DFT results

Calculations on IrPt4Al5 [P4/mmm] with PET-OMat-S (machine-learned potential) yield a heat of formation of -0.93 eV atom⁻¹. With HSE06 hybrid DFT, we obtain for IrRu<sub>4</sub>Ni<sub>3</sub> [P2/m, No. 10] a Θ<sub>D</sub> (elastic) of 507.9 K. With LDA+SOC, we obtain for B8 AlAs an electronic DOS in a window of about ±0.2 eV centered on the Fermi energy of 0.195 states/eV per atom and an avg. Fermi velocity v<sub>F</sub> of 6.784 10⁵ m/s. Calculations on C<sub>6</sub>Cl<sub>2</sub>N<sub>2</sub>S<sub>4</sub> [P2<sub>1</sub>/c, No. 14] (at p = 2 GPa) with rVV10 yield a computed electronic band gap of 0.56 eV. With DFT (PBEsol), we obtain for ordered Ge<sub>0.5</sub>Sn<sub>0.5</sub>O<sub>2</sub> [C2, No. 5] a density of 3.701 g/cm^3, a mean NN distance of 1.793 Å, an a of 5.401 Å, a b-axis length of 9.397 Å, a c lattice constant of 9.051 Å and an angle β between the conventional lattice vectors a and c of 93.95 degrees. With HSE06@PBE, we obtain for In<sub>2</sub>AlAs<sub>3</sub> [Cm, No. 8] a computed min. direct gap of 1.044 eV. With rev-vdW-DF2, we obtain for HCl [Pnma, No. 62] (at p = 3 GPa) a hole effective mass (harmonic mean over directions) of 1.113 m_e. Calculations on NiCu6Zn [P4/mmm] (-1.5% biaxial strain in the (001) plane) with r2SCAN meta-GGA yield a strain perpendicular to the (001) plane of 2.143 %. Calculations on LiIn<sub>7</sub> [Fm-3m, No. 225] with r2SCAN meta-GGA yield a mean atomic volume of 24.8 Å3/atom. Calculations on LaY<sub>2</sub>In<sub>3</sub>Se<sub>6</sub> [C2/c, No. 15] with r2SCAN meta-GGA (remark: doubtful) yield a m<sub>e</sub>* of 0.85 m_e. Calculations on YNiIn [C2/m, No. 12] with DFT (PBEsol) yield a heat of formation of -0.52 eV atom⁻¹. Calculations on CrTaN2 [Cm] with r2SCAN meta-GGA yield a mean atomic volume of 9.9 Å3/atom. Calculations on GaAl4NAs4 [Imm2] with HSE06 hybrid DFT yield a computed min. direct gap of 0.665 eV. Calculations on Cu<sub>4</sub>Hg<sub>2</sub>SiGeS<sub>4</sub>Se<sub>4</sub> [P1, No. 1] ((010) biaxial strain, ε = -1.6%) with HSE06 hybrid DFT yield an a of 6.568 Å, a b-axis length of 6.801 Å, a c lattice constant of 7.843 Å, a density of 5.942 g/cm^3, a mean NN distance of 2.292 Å and a shortest Hg–neighbor distance in the first coordination shell of 2.555 Å. Calculations on Pd6BiAs [R-3m] (+1.5% uniaxial strain along [0001]) with MS1 yield a computed electronic band gap of 0.00 eV. Calculations on Cu<sub>2</sub>ZnGeTe<sub>4</sub> [Aem2, No. 39] with DFT (PBEsol) yield a mean atomic volume of 26.7 Å3/atom.